DFT results

a regular As-As bond with added F near the interface of Al2O3 on As-terminated GaAs(001), 1.0 Å into the GaAs from interface 1, the upper As-terminated (001) face of GaAs against Al2O3 by HSE06 (remark: one site in one model; the passivant doesn't stay bonded at the defect; the defect moves or rebonds away from this site; this method missed its lab check) → a_iso (75As, atom with the most spin, q = 0) 136.7 MHz
V_Ga near the HfO2/(110)-oriented GaAs interface, 3.3 Å into GaAs from interface 2, lower (110) face of GaAs against HfO2, site bonded to 4 As by HSE06 (remark: one site in one model; this method missed its lab check) → a_iso (75As, atom with the most spin, q = +2) 511.3 MHz